We ran r2SCAN+rVV10 on the band of the wag of SiH2 bonded to I and O (mixed with the bend of OH bonded to Si; one mode per cell) at the reacting site before the step O-SiH2I* + H2O → O-SiH2(OH)* + HI (earlier: SiH2I2 binds at O-H and loses I as HI) on SiO2(101) (α-cristobalite, 4.9 single silanols/nm²) (1.6 nm² cell) (remark: not checked against measurements) and found that its integrated IR absorption intensity per cell, polarised along the surface normal is 41 km/mol.